First-principles data

Formula & Symmetry & System & Method & Remark & Result \\
\hline
amorphous In-Zn oxide (In:Zn = 1:3) & - & In atom (bonded to 6 O; 3.34 Å from the defect) at an O vacancy with one H 3.4 Å away (charge -1; as H on metal; the missing O was bonded to 3 In and 1 Zn; the metals nearest to the vacant site are In at 1.7 Å, Zn at 2.0 Å, Zn at 2.2 Å, Zn at 2.7 Å and Zn at 3.0 Å) & LAK on r2SCAN geometries & such values missed their lab check, which had only other elements; a learned potential made the glass; it may ionize in a larger cell; metals trap two of the electrons, and in HSE06 such forms are almost never as stable as charge +1 & quadrupole coupling C_Q of ¹¹⁵In 142 MHz \\
tetragonal (P42/nmc) ZrO2 with Ho on 18.8% of the cation sites and compensating vacancies on 4.69% of the O sites & - & stress-free, one quasi-random Zr26Ho6O61 cell & LDA & not checked against measurements; nearer to cubic than to tetragonal & shortest edge of the pseudocubic cell 5.081 Å; middle edge of the pseudocubic cell 5.085 Å; longest edge of the pseudocubic cell 5.085 Å \\
CaAg2 & Imma & - & r2SCAN with spin–orbit coupling & not checked against measurements & Fermi surface area summed over both spins 19.9 Å⁻²; mean Fermi velocity 8.55 ×10⁵ m/s; density of states at the Fermi level 0.346 states/(eV atom) \\
monoclinic HfO$_2$(001)/amorphous SiO$_2$ stack & - & Hf atom (bonded to 7 O at 2.00 to 2.80 Å; 4.0 Å from the defect's centre; 1.5 Å into the monoclinic HfO2 from the interface) at an O vacancy with added N (charge +3; 0.6 Å into the amorphous SiO2 from the interface) in a stack & r2SCAN ΔSCF on HSE06 geometries & atoms' shifts narrowly missed their lab check; one small model of the interface; includes a wider rearrangement of the stack; atoms move off their sites; the atoms were relaxed in a higher electronic state; the frozen core made Hf's shifts 21% too large in test molecules & core-level Hf 4f binding-energy shift (relative to the same atom without the defect) 0.89 eV \\
reaction ZrCp2Cl2* → Zr(cyclo[CCHCHCHCH])CpCl2* + H* on Si-terminated ZrSi2(021) (axes c < a < b) & - & - & harmonic transition-state theory on rev-vdW-DF2 & this method missed its lab check on barriers; the barrier may be far too high, as the path may not begin at the reactant's lowest pose & log10 of the forward rate constant in s⁻¹ (200 °C) 2.4; log10 of the forward rate constant in s⁻¹ (300 °C) 4.2; log10 of the forward rate constant in s⁻¹ (400 °C) 5.4; log10 of the backward rate constant in s⁻¹ (300 °C, per site at unit coverages) -4.7; log10 of the reaction probability per collision from the gas (300 °C) -4.8 \\
an Al vacancy near the interface of pseudomorphic Al0.5Ga0.5N on GaN(0001) & - & 1.6 Å into the Al0.5Ga0.5N from interface 1, the Ga face, (0001), of GaN against Al0.5Ga0.5N, at a site bonded to 4 N & HSE06 & one site in one model; the defect moves or rebonds away from this site; this method missed its lab check & effective correlation energy U (charge +3) 1.05 eV \\
bare monoclinic-phase HfO$_2$ ($\bar{1}$11) substrate & - & surface Hf atom (bonded to 6 O, and to N of the adsorbate; 1.4 Å below the adsorbate-free surface's top heavy atom; one of 2 alike) beside intact adsorbed benzotriazole, adsorption density 0.76 nm⁻² & r2SCAN+rVV10 & at best metastable, as a reacted form is lower & shortest bond length Hf-O 2.04 Å; longest bond length Hf-O 2.18 Å; bond length Hf-N (to the adsorbate) 2.45 Å \\
SiBr$_2$CH$_3$* dissociating to CH$_3$* + SiBr$_2$* on Mo/Si-terminated tetragonal MoSi$_2$ (110) & - & - & harmonic transition-state theory on RPBE//rev-vdW-DF2 & - & log10 of the forward rate constant in s⁻¹ (200 °C) -3.2; log10 of the forward rate constant in s⁻¹ (300 °C) -0.5; log10 of the forward rate constant in s⁻¹ (400 °C) 1.4; log10 of the backward rate constant in s⁻¹ (300 °C, per site at unit coverages) 5.7 \\
bilayer of GaSe-type In2SeTe (Se-In-In-Te from the bottom) on GaSe-type In2SeTe (Te-In-In-Se from the bottom) in AbbA AccA stacking & - & sites labeled bottom to top, uppercase for anions and lowercase for cations & rev-vdW-DF2 & not checked against measurements; sensitive to the choice of valence shells & energy relative to AbbA BaaB stacking 99.47 meV per unit cell; interlayer spacing between the facing atomic planes 3.825 Å \\
Si(100)-(2×1):NH$_2$,H (one NH$_2$ and one H per dimer, same-side NH$_2$ ordering along the row) & - & recoil ejection of Si from the surface, surface-normal outward recoil, E$_r$ = 13.48 eV, Si with 4 Si-Si bonds to the surface, 3.49 Å below the topmost atom, lateral cell 1.18 nm², 0 K, one trajectory & r2SCAN molecular dynamics & - & magnetic moment within the Si's atomic spheres (at 56.91 fs) 0.37 μB; magnetic moment within the Si's atomic spheres (at 67.41 fs) 0.44 μB; magnetic moment within the Si's atomic spheres (at 80.35 fs) 0.50 μB; magnetic moment within the Si's atomic spheres (at 95.35 fs) 0.52 μB; magnetic moment within the Si's atomic spheres (at 109.57 fs) 0.56 μB \\
interstitial Ge in amorphous Ru$_{70}$Ta$_{30}$ & - & relaxed from the largest voids, site-averaged & RPBE on r2SCAN geometries & the same calculation in r2SCAN missed its lab check; a learned potential made the glass; other atoms move most in some hops; single hops understate the barrier to diffusion & barrier of the easiest single hop 1.22 eV \\
the reaction SiCl2I* → SiCl2* + I* on Si/Ti-terminated Ti5Si3(0001) & - & - & r2SCAN+rVV10//rev-vdW-DF2 & not checked against measurements; run without spin, with rev-vdW-DF2's change with spin added; the program warned about an electronic state & reaction energy (each species adsorbed separately) -1.51 eV \\
dizirconium silicide & I4/mcm & randomly placed Zr vacancies, defect concentration 9% on the Zr sublattice, 6.2 per 100 sites overall, FM starting configuration, frozen lattice, orientationally averaged & LDA + Kubo-Greenwood on PBEsol geometries & from only one cell; not fully relaxed; relaxed without spin & residual resistivity of one spin channel alone (spin parallel to the starting moments) 270 μΩ cm; residual resistivity of one spin channel alone (spin antiparallel to the starting moments) 270 μΩ cm \\
gas-phase dissociative ionization e⁻ + Ru(CO)(tBu-dad) → Ru(tBu-dad) + CO⁺ + 2 e⁻ & - & tBu-dad: 1,4-di-tert-butyl-1,4-diazabutadiene & r2SCAN-D4//ωB97X-D3(BJ) & not checked against measurements; a ground state's spin is unsure & thermochemical threshold energy at 0 K 16.55 eV \\
wurtzite aluminum nitride & P6$_3$mc & hafnium–yttrium complex (Hf$_{Al}$–Y$_{Al}$), -1 charge state, spin-1, near-Cs symmetry & r2SCAN on HSE06 geometries & - & net spin on all the Al atoms 0.44 electrons; net spin on all the Hf atoms 0.64 electrons; net spin on all the N atoms 0.57 electrons; net spin on all the Y atoms 0.35 electrons \\
SiO$_2$(101) (α-cristobalite) with 2.4 trimethylsiloxy groups and 2.4 OH per nm² & - & reaction O-H* + WF6 → O-WF5* + HF (first ligand exchange), periodic cell with a 1.63 nm² cross section & transition-state theory on rev-vdW-DF2//r2SCAN+rVV10 & r2SCAN+rVV10 missed its lab check on barriers & log10 of the rate of crossing the barrier in s⁻¹ (from the gas at 1 Torr, per free site, 100 °C) -10.2; log10 of the rate of crossing the barrier in s⁻¹ (from the gas at 1 Torr, per free site, 200 °C) -8.0; log10 of the rate of crossing the barrier in s⁻¹ (from the gas at 1 Torr, per free site, 300 °C) -6.5; log10 of the rate of crossing the barrier in s⁻¹ (from the gas at 1 Torr, per free site, 400 °C) -5.4; log10 of the rate constant of crossing the barrier in s⁻¹ (from the adsorbed state, 100 °C) -1.3; log10 of the rate constant of crossing the barrier in s⁻¹ (from the adsorbed state, 200 °C) 1.4 \\
Ge-centred dangling bond with Si₂Ge back-bonds near the SiO$_2$/Si$_{0.5}$Ge$_{0.5}$(001) interface with Si$_{0.5}$Ge$_{0.5}$ at its own relaxed lattice constant & - & 0.5 Å into the Si0.5Ge0.5 from interface 2, total charge 0, reaction: Ge-H → bare Ge + H in a nearby bond & r2SCAN + harmonic transition-state theory & one path at one site in one model; more than one step, with one saddle converged; only H's modes are counted; no tunnelling; the same calculation in HSE06 missed its lab check & kinetic isotope effect on the forward rate, hydrogen over deuterium (at 125 °C) 1.8; kinetic isotope effect on the forward rate, hydrogen over deuterium (at 400 °C) 1.6 \\
reaction Ir(MeCp)(cod)* → Ir(cyclo[C(CH2)CHCHCHCH])(cod)* + H* on Ir(211) precovered with 7.7 CO per nm² & - & 1.82 nm² cell, cod: 1,5-cyclooctadiene & harmonic transition-state theory on RPBE//rev-vdW-DF2 & may be too fast, as any rise to the separated fragments isn't counted; the reactant is unbound in this method, so this means little & log10 of the forward rate constant in s⁻¹ (200 °C) 7.9; log10 of the forward rate constant in s⁻¹ (300 °C) 8.8; log10 of the forward rate constant in s⁻¹ (400 °C) 9.4 \\
C_O defect near the interface between amorphous HfO$_2$ and the amorphous In$_2$O$_3$ beneath it & - & 6.4 angstroms inside the In$_2$O$_3$ (amorphous) from interface 1 & r2SCAN & one site in one model; one charge is only metastable; includes a wider rearrangement of the stack; a lower state of another sort isn't counted; an unsure charge correction; the same calculation in HSE06 missed its lab check & transition level above valence band of amorphous In2O3 (+6/+5) 3.48 eV \\
CaF2 & Fm-3m & C on F's site & HSE06 & - & highest stable charge 5 e; lowest stable charge -2 e \\
cerium dioxide & Fm$\bar{3}$m & fluorite structure, (001)[100] shear, other stress components relaxed & PBEsol & past the first instability in r2SCAN & true shear stress (at 49% shear strain) 16.6 GPa \\
the aqueous cleavage of the Si-Ge bond of Si(GeH3)(OH)2-GeH3 (a cluster model of SiGe) by HF2⁻ & - & 1 further explicit water, etchant at 1 mol/L, associative path & ωB97M-V/SMD//B3LYP-D4 & this method missed its lab check; with so few waters the barrier may be far off; ωB97M-V's barriers for Ge and SiGe are far above those from measured etch rates & gas-phase electronic part of the Gibbs energy barrier at 25 °C -106.1 kJ/mol; continuum solvation part of the Gibbs energy barrier at 25 °C 90.2 kJ/mol; zero-point part of the Gibbs energy barrier at 25 °C 9.9 kJ/mol; thermal enthalpy part of the Gibbs energy barrier at 25 °C -1.4 kJ/mol; entropic (-TΔS) part of the Gibbs energy barrier at 25 °C 52.5 kJ/mol \\
reaction HfH(cyclo[CCHCHCHCH])(NH)Cl* → HfH(cyclo[CCHCHCHCH])(NH)* + Cl* on Hf/N-terminated HfN(100) & - & - & rev-vdW-DF2 & this method puts whole depositions too far uphill & reaction energy (each species adsorbed separately) -0.02 eV \\
sublimation 1/2 Ti2(C7H17N2O)4O2(s) → TiC14H34N4O3(g) (C7H17N2O has SMILES CN(C)CC([O-])CN(C)C) & - & type: molecular crystal, space group: C2/c, Z (primitive): 2, model: ordered (actual crystal disordered) & rev-vdW-DF2 & this method missed its lab check on differences between like compounds; this functional's sublimation energies depend on the pseudopotentials & static sublimation energy (no vibrations) 207.6 kJ/mol; sublimation enthalpy at 298 K (estimated as the static energy minus 2RT) 202.6 kJ/mol \\
In-Ga-Zn oxide (amorphous, 2:1:3 metal atomic ratio) & - & O atom (bonded to 1 In, 1 Ga and 2 Zn; 3.60 Å from the defect) at an O vacancy (charge +2; the missing O was bonded to 1 In, 1 Ga and 2 Zn; nearest metals Zn at 2.1 Å, Zn at 2.3 Å, In at 2.4 Å, Ga at 2.4 Å and Zn at 3.3 Å) & HSE06 on r2SCAN geometries & such values missed their lab check; a learned potential made the glass; the sign means little, as η is near 1 & quadrupole coupling C_Q of ¹⁷O 1.95 MHz \\
amorphous In-Ga-Zn oxide (In:Ga:Zn = 5:1:6) & - & O atom (bonded to 2 In and 2 Zn; 3.25 Å from the defect) at interstitial H (charge -1; as H on metal; nearest metals Zn at 1.6 Å, Zn at 1.7 Å, In at 3.1 Å, In at 3.4 Å and Zn at 3.4 Å) & LAK on r2SCAN geometries & such values missed their lab check; a learned potential made the glass; usually not the lowest form at this charge; includes a lasting rearrangement of the glass & quadrupole coupling C_Q of ¹⁷O 2.51 MHz \\
Ru(Me-amd)2(CO)2 adsorbed on Ru(10-15) precovered with 5.9 NH per nm² & - & 1.69 nm² cell, Me-amd: N,N'-dimethylacetamidinate & r2SCAN+rVV10//rev-vdW-DF2 & the same calculation in rev-vdW-DF2 missed its lab check on clean surfaces; the layer rearranges into a higher form than its reference, and a lower one may exist; the search may have missed a lower arrangement of the layer & adsorption energy (negative if bound) -3.60 eV \\
gas-phase dissociation LaCp2(SiH3) → LaCp2 + SiH3 & - & - & B2GP-PLYP-D3(BJ)//ωB97X-D3(BJ) & not checked against measurements & bond dissociation energy at 0 K 2.64 eV \\
sinoite (disilicon dinitride oxide) & - & aluminum–phosphorus complex (Al$_{Si}$–P$_{Si}$), charge +1, spin 1/2, about C1 symmetry, nucleus: Al with 1 O at 1.74 Å and 3 N at 1.79 to 1.92 Å, part of the defect, 1.92 Å from the atom with the most spin & HSE06 & the isotropic part lacks core polarization & isotropic ²⁷Al hyperfine coupling a -22.8 MHz; axial ²⁷Al hyperfine coupling b (A∥ = a + 2b) 0.68 MHz \\
an O vacancy in amorphous In-Ga-Zn oxide (In:Ga:Zn = 1:1:2) & - & 162-atom sample no. 4 & r2SCAN + transition-state theory & a learned potential made the glass; not checked against measurements; corrected for the glass's own relaxation & activation energy of the defect's diffusivity (charge +2, 100 to 400 °C) 1.24 eV; log10 of the diffusivity's Arrhenius prefactor in cm²/s (charge +2, 100 to 400 °C) -1.4 \\
intermediate of the gas-phase ligand exchange Ta(N(CH3)2)5 + SiH2Cl2 → TaH(N(CH3)2)4 + SiHCl2N(CH3)2 & - & in the singlet state, with the new bonds and those yet to be cleaved & ωB97X-D3(BJ) & - & Ta-N distance (bond that the reaction breaks) 2.39 Å; Ta-N Mayer bond order (bond that the reaction breaks) 0.34; Si-H distance (bond that the reaction breaks) 1.68 Å; Si-H Mayer bond order (bond that the reaction breaks) 0.47; Ta-H distance (bond that the reaction forms) 1.94 Å; Ta-H Mayer bond order (bond that the reaction forms) 0.42 \\
Si on Zr's site in amorphous Ni50Zr50 & - & mean over sites & r2SCAN & this method missed its lab check; a learned potential made the glass; some hops differ from the host atom's; only 1 site gave a value; sites were chosen for an easy hop of the host's atom & activation energy of the vacancy hop relative to Zr's own (barrier difference less binding) 0.44 eV \\